Simulation summary

| formula | symmetry | method | theoretical band-gap energy [eV] |
|---|---|---|---|
| K2PtC2 | P-3m1 | HSE06 hybrid DFT | 1.62 |